Calculated properties

Compound & Space group & Method & Shortest Ni–neighbor distance in the first coordination shell [Å] & Longest Ni bond length in the first coordination shell [Å] \\
\hline
Co4NiPt4Cu & Cm, No. 8 & DFT (PBEsol) & 2.527 & 2.776 \\
Ru5NiSi6 & C2/m, No. 12 & r2SCAN meta-GGA & 2.469 & 2.489 \\
Ir8Ni3 & C2/m, No. 12 & r2SCAN meta-GGA & 2.634 & 2.694 \\